First-principles data

When the point defect In$_{\mathrm{Al}}$ (6-fold site) in Al$_3$Cu$_2$ in #164 (1/18 substitution) is calculated with BEEF-vdW, the N(E) within ~0.4 eV of E$_F$ is 0.292 states/eV per atom. We ran HSE06 on NaLiTe in P-62m and found that its calculated widest band gap in the vicinity of the Fermi level is 3.072 eV and its calculated energy gap between occupied and unoccupied states is 3.072 eV. We ran r2SCAN on the neutral point defect v$_{\mathrm{Cd}}$ (site 2 of 2) in Zn$_3$Cd$_2$MgSe$_6$ in #156 (periodic cell with 36 atoms) and found that its avg. 1NN radial relaxation around the defect (+ outward, − inward) is -0.232 Å and its largest displacement magnitude among host-lattice atoms is 0.275 Å. When the (110) surface of Ca3SnSe4 in P4/mmm (5.9 Å film) is calculated with r2SCAN, the E$_{vac}$ − E$_{CBM}$ is 2.35 eV. When the point defect Zr$_{\mathrm{La}}$ (4-fold site) in Rh$_2$La$_3$ in #148 (1/18 substitution) is calculated with HSE06, the N(E) within ~0.4 eV of E$_F$ is 0.656 states/eV per atom. We ran HSE06 on ZnMg$_3$Se$_4$ in #215 and found that its calculated widest band gap in the vicinity of the Fermi level is 3.174 eV and its calculated energy gap between occupied and unoccupied states is 3.174 eV. We ran HISS+SOC on the hexagonal La$_2$O$_3$(10$\bar{1}$1) surface in #164 (film 5.9 angstroms in thickness) and found that its calculated E$_{gap}$ is 3.18 eV. Experimentally, bulk La2O3 (P-3m1) has a band gap of 6.0 eV. When NaRbSe in #129 is calculated with PET-OMAD-S (machine-learned potential), the enthalpy of formation is -1.08 eV atom⁻¹. When the ZrB$_{12}$(001) surface in #225 (film 7.4 angstroms in thickness) is calculated with PET-OMat-S (machine-learned potential), the surface energy γ is 3.46 J/m^2. When the point defect Bi$_{\mathrm{Te}}$ in ZnHgTe$_2$ in #122 (1/16 substitution) is calculated with HSE06, the calculated widest band gap in the vicinity of the Fermi level is 0.531 eV and the calculated energy gap between occupied and unoccupied states is 0.000 eV. We ran PBEsol on GaAl$_3$Se$_2$S$_2$Te$_2$ in #1 (remark: doubtful: two programs disagree under PBEsol) and found that its cell volume per atom is 26.4 Å3/atom. We ran HSE06 on the neutral point defect v$_{\mathrm{Co}}$ (next to 10 Co and 2 Pt) in PtCo$_8$ in #139 (Co-rich environment, 27 atoms per supercell) (remark: doubtful: it includes the strain energy of another functional's geometry) and found that its E$_{form}$ is 0.83 eV.